Computed values

At the Stillinger-Weber (force field) level, ordered CdS<sub>0.2</sub>Se<sub>0.8</sub> [I-4, No. 82] shows an elastic stiffness coefficient c<sub>44</sub> of 37.72 GPa, a highest Γ-point phonon frequency of the simulation cell of 346.4 cm⁻¹, an isotropic Poisson ratio (VRH) of 0.249, a longitudinal wave velocity of the polycrystalline aggregate of 4.213 km/s, a polycrystalline shear wave velocity of 2.434 km/s and a Debye temperature from elastic constants of 267.9 K.
According to PET-OMat-S (machine-learned potential), MnPd<sub>5</sub>P [P4/mmm, No. 123] has an elastic stiffness coefficient c<sub>44</sub> of 53.57 GPa, an isotropic Poisson ratio (VRH) of 0.333, a longitudinal wave velocity of the polycrystalline aggregate of 4.828 km/s, a polycrystalline shear wave velocity of 2.414 km/s and a Debye temperature from elastic constants of 325.6 K.
At the Stillinger-Weber (force field) level, Cd3HgSTe3 [P3m1] shows an elastic stiffness coefficient c<sub>44</sub> of 19.20 GPa, an isotropic Poisson ratio (VRH) of 0.302, a longitudinal wave velocity of the polycrystalline aggregate of 3.450 km/s, a polycrystalline shear wave velocity of 1.839 km/s and a Debye temperature from elastic constants of 193.8 K.
According to DFT-PBEsol, Ag2HgGeSe4 [I-42m] has an elastic stiffness coefficient c<sub>44</sub> of 21.14 GPa, an isotropic Poisson ratio (VRH) of 0.381, a longitudinal wave velocity of the polycrystalline aggregate of 3.423 km/s, a polycrystalline shear wave velocity of 1.502 km/s and a Debye temperature from elastic constants of 170.8 K.